Calculated properties

At the PBEsol level, tetragonal KLaNb2O6 [No. 123] (+1.8% shear deformation between [001] and [100]) shows a density of electronic states g(E) within roughly 0.2 eV on either side of the Fermi level of 0.287 states/eV per atom.
According to PBEsol, Pt2NiAg2Cu7 [Pmmm] (at 8 GPa) (remark: doubtful: the average over energy may be far from the value at the Fermi level itself, and can even change the other way) has a density of electronic states g(E) within roughly 0.4 eV on either side of the Fermi level of 0.453 states/eV per atom.